Computed values

1. monoclinic Ag<sub>2</sub>CdSnSTe<sub>3</sub> (#8), uniaxially strained by -1% along [010]: r2SCAN lowest optical phonon at the zone centre (negative if imaginary) 27.99 cm⁻¹
2. cubic Zr<sub>3</sub>InN (zirconium indium nitride) (#221): MACE-MPA-0 (machine-learned potential) lowest optical phonon at the zone centre (negative if imaginary) 128.5 cm⁻¹
3. orthorhombic Zn<sub>3</sub>Hg<sub>3</sub>SeTe<sub>5</sub> (#25): PBEsol calculated band gap 0.00 eV
4. SnVS3Se (P3m1): rVV10 lowest optical phonon at the zone centre (negative if imaginary) 15.99 cm⁻¹
5. tetragonal intermetallic AuAgSn<sub>4</sub> (#123): r2SCAN+SOC volume 25.4 Å³/atom
6. trigonal Sr<sub>3</sub>Ti<sub>2</sub>SnO<sub>9</sub> (strontium titanium tin oxide) (#164), uniaxially strained by -1.2% along [11-20]: GW (G0W0 from r2SCAN) calculated band gap 4.42 eV
7. rhombohedral In<sub>2</sub>B<sub>2</sub>P<sub>3</sub>As (#160): LDA lowest optical phonon at the zone centre (negative if imaginary) 26.06 cm⁻¹
8. hexagonal CsKPdSi<sub>2</sub> (cesium potassium palladium silicide) (#187): rev-vdW-DF2 calculated smallest direct gap 0.470 eV
9. hexagonal HfTi<sub>2</sub>S<sub>3</sub> (hafnium titanium sulfide) (#190): rev-vdW-DF2 (remark: doubtful: it includes the strain energy of another functional's geometry) energy of mixing from TiS and HfS in the P-6m2 structure -0.955 meV/atom
10. monoclinic Cd<sub>2</sub>Sn<sub>2</sub>NAs<sub>3</sub> (#5): r2SCAN (remark: without LO-TO splitting) highest zone-center phonon frequency 543 cm-1
11. orthorhombic Ba<sub>2</sub>MgAs<sub>2</sub> (barium magnesium arsenide) (#36): PBEsol mean electron effective mass 0.40 m_e
12. inverse perovskite Ba<sub>3</sub>PbO (#221), lattice fixed to that of Ba<sub>3</sub>SnO: revTPSS calculated band gap 0.00 eV
13. tetragonal Zr<sub>2</sub>Ge (zirconium germanide) (#129): HSE12s density of states within about 0.2 eV of the Fermi level 0.562 states/eV per atom
14. rhombohedral InGa<sub>3</sub>P<sub>3</sub>Bi (#160): LDA (remark: doubtful: it includes the strain energy of another functional's geometry) formation energy -0.15 eV/atom
15. Co4N (Pm-3m), -3% biaxial strain in the (111) plane: TASK net magnetic moment 1.39 μB/atom
16. MgZn2S2Se (I-4m2): PET-MAD-S 1.6 (machine-learned potential) elastic constant C44 38.41 GPa, Poisson's ratio (Hill average) 0.311, longitudinal speed of sound in a polycrystal 5.175 km/s, transverse speed of sound in a polycrystal 2.708 km/s, elastic Debye temperature 323.7 K